First-principles data

Task: estimate the RPBE result for orthorhombic TiRuO4 (Cmmm) ((100) plane strained biaxially by +3%).
Answer: D(E) averaged from about 0.2 eV below to about 0.2 eV above EF 0.613 states/eV per atom, degree of spin polarisation around EF -52.91 % and maximum site-projected spin moment 1.223 Bohr magnetons

Task: estimate the PBE+SOC result for β1-Cu3Al.
Answer: D(E) averaged from about 0.2 eV below to about 0.2 eV above EF 0.260 states/eV per atom and mean Fermi velocity ⟨vF⟩ 11.82 10⁵ m/s

Q: What does PBEsol give for a nanosheet of TiGePTe2 (biaxially strained in plane by +1%)?
A: The D(E) averaged from about 0.2 eV below to about 0.2 eV above EF is 0.435 states/eV per atom, the strain-induced change in total energy is 1.296 meV atom⁻¹ and the average in-plane stress (tensile positive) is 1.011 N/m.

Task: estimate the PBE+D3(BJ) result for cubic Ba3PbO (Pm-3m) (keeping the Sr3PbO lattice).
Answer: D(E) averaged from about 0.2 eV below to about 0.2 eV above EF 0.198 states/eV per atom, arithmetic mean of the Voigt and Reuss shear moduli 41.77 GPa, Young's modulus (Voigt–Reuss–Hill average) 106.7 GPa, elastic stiffness coefficient c11 149.3 GPa, elastic stiffness coefficient c12 44.99 GPa and elastic stiffness coefficient c44 36.00 GPa

Q: What does PBEsol give for hexagonal HfWN2 (P-6m2) (uniaxial strain ε = +2.4% along [0001])?
A: The D(E) averaged from about 0.2 eV below to about 0.2 eV above EF is 0.131 states/eV per atom, the strain-induced change in total energy is 10.12 meV atom⁻¹ and the tension-positive uniaxial stress is 13.06 GPa.

Q: What does r2SCAN give for hexagonal Mn3Ir (P6_3/mmc) (+5.4% shear, axes [1-100] and [0001])?
A: The D(E) averaged from about 0.2 eV below to about 0.2 eV above EF is 1.087 states/eV per atom.

Q: What does PBE give for tetragonal Sr2NbTiO6 (P4/mmm)?
A: The D(E) averaged from about 0.2 eV below to about 0.2 eV above EF is 0.194 states/eV per atom.

Q: What does PBEsol give for yuanjiangite (AuSn) (ε_biax = -4.5% in the (11-20) plane, all other strains zero)?
A: The D(E) averaged from about 0.2 eV below to about 0.2 eV above EF is 0.309 states/eV per atom, the mean Fermi velocity ⟨vF⟩ is 11.38 10⁵ m/s, the strain-induced change in total energy is 70.10 meV atom⁻¹ and the direction-averaged in-plane stress σip (positive for tension) is -12.59 GPa.